## first transition state in the aqueous cleavage of the Si-P bond of Si(OH)3-PH2 (a cluster model of phosphorus-doped silicon) by OH⁻, 3 further explicit waters, etchant at 1 mol/L, associative path; at this point: Si-O forms and H transfer
ωB97M-V/SMD//B3LYP-D4 results
Wiberg bond index of the Si–P bond to the leaving group: 0.88
IAO partial charge of the central Si: 1.61 e
leaving P atom charge (IAO): -0.22 e
Si-O Wiberg bond order (forming bond): 0.21